hexagonal Ti5Si3 (P63/mcm), F bound to the Si vacancy by PBEsol on rescaled r2SCAN geometries (remark: not checked against measurements) → log10 of the vacancies per host atom needed to trap half of the F (100 °C) -3.7, log10 of the vacancies per host atom needed to trap half of the F (400 °C) -2.5, log10 of the vacancies per host atom needed to trap half of the F (800 °C) -2.0